## BaMgBiF in P4/nmm
PBEsol results
Hill-averaged shear modulus GH: 23.52 GPa
VRH Young's modulus: 58.84 GPa
C11: 83.76 GPa
C12: 18.26 GPa
C13: 28.86 GPa

## ScRhSe in F-43m
LDA results
Hill-averaged shear modulus GH: 41.20 GPa
VRH Young's modulus: 112.3 GPa
C11: 180.5 GPa
C12: 113.8 GPa
C44: 47.45 GPa
Poisson's ratio (Hill): 0.362